Simulation summary

PBEsol on r2SCAN geometries predicts that substitutional Bi in Ir (Fm3̄m, No. 225) (remark: not checked against measurements) has a heat of solution of Bi from bulk bismuth of 2.83 eV.